Calculated properties

HSE06 gives Cd4MgS4Se [R3m, no. 160] ((11-20) in-plane biaxial strain of +2.4%) a theoretical smallest direct gap of 1.598 eV.
N12 predicts that CaZnSbH [R-3m] has a theoretical smallest direct gap of 1.442 eV.